Computed values

The neutral V_Pd defect in ZrPdSb [Pnma, #62] (24-atom cell, chemical potentials of the pure elements) was studied in DFT (LDA) (remark: doubtful: it includes the strain energy of another functional's geometry), where its formation enthalpy equals 1.20 eV.
Within DFT-HSE06, the neutral V_Be defect (next to 4 Te) in Be2Zn4SeTe5 [Cm, #8] (36-atom cell, chemical potentials of the pure elements) (remark: doubtful: it includes the strain energy of another functional's geometry) is found to have a formation enthalpy of 2.75 eV.
A neutral Se vacancy (site 1 of 2) in W2SSe2Te [P3m1] (24-atom cell, from the pure elements) was studied in rev-vdW-DF2, where its formation enthalpy equals 2.98 eV.
The neutral V_In defect (site 4 of 8) in In8Te2Se3S3 [Pm, #6] (32-atom cell, chemical potentials of the pure elements) was studied in r²SCAN+D3(BJ), where its formation enthalpy equals 2.50 eV.
The neutral Te_Cd defect (site 5 of 7) in Cd7STe6 [R3m, #160] (42-atom cell, chemical potentials of the pure elements) was studied in DFT-PBEsol, where its formation enthalpy equals 2.04 eV.
The neutral V_As defect (8-fold site) in RbK3Cu2As2 [Pm, #6] (32-atom cell, chemical potentials of the pure elements) was studied in r²SCAN+D4 (remark: doubtful: a label or description may not fit the structure that was computed), where its formation enthalpy equals 3.89 eV.
A neutral S vacancy (site 1 of 4) in InGa3S4 [R3m] (32-atom cell, from the pure elements) was studied in r²SCAN+D3(BJ), where its formation enthalpy equals 3.67 eV.
The neutral Ni_Co defect in CoNi3Cu4 [P4mm, #99] (32-atom cell, chemical potentials of the pure elements) was studied in MACE-MPA-0 (machine-learned potential), where its formation enthalpy equals -0.17 eV.
The neutral V_Ba defect (10-fold site) in Ba2As [Pnma, #62] (supercell size: 24 atoms, chemical potential limit: As-rich) was studied in PET-OMat-S (machine-learned potential), where its formation enthalpy equals -1.37 eV.
Within optPBE-vdW, a neutral Te-on-Ti antisite (site 1 of 2) in Ti3NTe [Cmcm] (30-atom cell, from the pure elements) (remark: doubtful: it includes the strain energy of another functional's geometry) is found to have a formation enthalpy of 5.05 eV.
The neutral V_Rh defect in Mg4Rh2Ag3 [P-3m1, #164] (36-atom cell, chemical potentials of the pure elements) was studied in DFT-r2SCAN, where its formation enthalpy equals 1.09 eV.
The neutral H_i defect in Ag4CuIn [Cm, #8] (36-atom cell, chemical potentials of the pure elements) was studied in r²SCAN+D3(BJ), where its formation enthalpy equals 0.39 eV.
Within DFT-PBEsol, the neutral Ge_i defect in La2Co2GeSi [P4mm, #99] (24-atom cell, chemical potentials of the pure elements) is found to have a formation enthalpy of 1.42 eV.
A neutral Se vacancy (site 2 of 4) in Cd7HgS4Se4 [P1] (32-atom cell, from the pure elements) was studied in DFT-r2SCAN, where its formation enthalpy equals 3.01 eV.
Within r²SCAN+SOC, the neutral In_La defect in La2NiIn10 [I4/mmm, #139] (26-atom cell, chemical potentials of the pure elements) (remark: doubtful) is found to have a formation enthalpy of 2.35 eV.
The neutral Zr_Te defect (next to 4 Zr) in a sheet of ZrTe3 (supercell size: 32 atoms, chemical potential limit: Te-rich) was studied in DFT (LDA) (remark: doubtful: it includes the strain energy of another functional's geometry), where its formation enthalpy equals 4.54 eV.
The neutral Mo_i defect in MoPt2Si3 [Pmc2_1, #26] (24-atom cell, chemical potentials of the pure elements) was studied in TM (remark: doubtful: it includes the strain energy of another functional's geometry), where its formation enthalpy equals 4.01 eV.
A neutral Ba vacancy (site 2 of 3) in Ba3MgTaNbO9 [P3m1] (30-atom cell, from the pure elements) was studied in DFT-PBEsol, where its formation enthalpy equals 9.16 eV.
Within DFT-r2SCAN, a neutral U interstitial in UCd2O5 [C2/c] (32-atom cell, from the pure elements) (remark: doubtful: it includes the strain energy of another functional's geometry) is found to have a formation enthalpy of -5.49 eV.
Within DFT-PBEsol, a neutral Pd vacancy (8-fold site) in LaPd2Al4Si [P4/nmm] (32-atom cell, from the pure elements) is found to have a formation enthalpy of 3.06 eV.
A neutral O vacancy (2-fold site) in K2BaMo2O8 [R-3m] (26-atom cell, from the pure elements) was studied in DFT-PBEsol, where its formation enthalpy equals 5.02 eV.
Within LAK, the neutral V_Ge defect (next to 1 Si and 3 Sn) in Si8Ge3Sn5 [P1, #1] (32-atom cell, chemical potentials of the pure elements) (remark: doubtful: it includes the strain energy of another functional's geometry) is found to have a formation enthalpy of 1.84 eV.
Within DFT-HSE06, a neutral Pd vacancy in HfPd2Cu [P4/mmm] (32-atom cell, from the pure elements) (remark: doubtful: it includes the strain energy of another functional's geometry) is found to have a formation enthalpy of 2.69 eV.
The neutral V_Si defect in YPd7Si2 [I4/mmm, #139] (30-atom cell, chemical potentials of the pure elements) was studied in r²SCAN+D3(BJ)-ATM, where its formation enthalpy equals 2.78 eV.
Within DFT-PBEsol, a neutral O vacancy in CsPdO6I [P312] (27-atom cell, from the pure elements) is found to have a formation enthalpy of 1.82 eV.
A neutral Ir-on-Ta antisite in TaMnIrRh [I-4m2] (32-atom cell, from the pure elements) was studied in DFT-r2SCAN (remark: doubtful: it includes the strain energy of another functional's geometry), where its formation enthalpy equals 0.45 eV.
Within MACE-MPA-0+D3(BJ) (machine-learned potential), a neutral S vacancy (site 3 of 4) in Cd4ZnS4Se [Cm] (30-atom cell, from the pure elements) is found to have a formation enthalpy of 3.06 eV.
Within PET-OMAD-S (machine-learned potential), neutral vanadium on the Al site (site 2 of 2) in V12Al3Ge [Pmmm, #47] (32-atom cell, chemical potentials of the pure elements) is found to have a formation enthalpy of 0.43 eV.
The neutral O_i defect in TaMo [P4/nmm, #129] (supercell size: 32 atoms, chemical potential limit: Ta-rich) was studied in DFT-r2SCAN, where its formation enthalpy equals -1.90 eV.
A neutral Mg-on-Au antisite in Mg2AuAg [P4/mmm] (32-atom cell, from the pure elements) was studied in DFT-PBEsol, where its formation enthalpy equals 1.13 eV.
The neutral Cu_i defect in Na5CuO2Te [P4/mmm, #123] (36-atom cell, chemical potentials of the pure elements) was studied in DFT-r2SCAN, where its formation enthalpy equals 2.39 eV.
Within DFT-PBEsol, a neutral Zn vacancy (site 3 of 3) in Zr4NbZn5 [P4/mmm] (40-atom cell, from the pure elements) is found to have a formation enthalpy of 1.82 eV.